Simulation summary

compound  symmetry  case  method  result  experimental value
Tl4FeF7  F-43m  -  PBE+U  maximum local spin moment 4.420 μ_B  -
Sr3Fe4Ni2Ge6  Immm  -  PBE  maximum local spin moment 1.000 μ_B  -
LiSbCr2O6  Cmm2  -  PBE+U  maximum local spin moment 2.160 μ_B  -
CrSi  P63/mmc  (11-20)-layered antiferromagnetic order  HSE06  maximum local spin moment 2.442 μ_B  -
LaYCr2O6  R3  -1% axial strain in the [0001] direction  PBEsol  maximum local spin moment 2.800 μ_B  -
MnFe2O4  F-43m  -  HSE06  maximum local spin moment 4.008 μ_B  MnFe2O4 (spinel, Fd-3m): ordered moment = 4.6 μB (for Mn, 4.2 K, tetrahedral A-site average, about 81% Mn, rest Fe, neutron diffraction)
Dy2IrNi  Fm-3m  +1% axial strain in the [001] direction  r2SCAN  maximum local spin moment 4.695 μ_B  -
La2NiSnO6  P21/c  -  PBE+U  maximum local spin moment 1.732 μ_B  -
ScCuCr2S4  P4/mmm  -  PBE  maximum local spin moment 0.961 μ_B  -
MnTiCl6  -  sheet, +1.2% biaxial strain in its plane  PBEsol  maximum local spin moment 4.201 μ_B; strain-induced change in total energy 0.145 meV/atom; mean in-plane 2D stress (positive = tensile) 0.332 N/m  -
TbAs  I4/mmm  lattice parameters set to TbP values  PBE  maximum local spin moment 5.777 μ_B  unstrained TbAs (NaCl type): ordered moment = 7.7 μB (for Tb, low temperature, neutron diffraction)
Mn3Al2O6  Cm  -  PBE+U  maximum local spin moment 4.500 μ_B  -
MgMn3Cr4O12  Im-3  -  PBE+U  maximum local spin moment 3.960 μ_B  -
VSnS4  P3m1  -  r2SCAN  maximum local spin moment 1.175 μ_B  -
CuFeC2O6  R-3  -  PBE  maximum local spin moment 3.669 μ_B  -
MgNiO2  C2/m  +1.5% biaxial strain in the (001) plane  r2SCAN+rVV10  maximum local spin moment 1.667 μ_B  -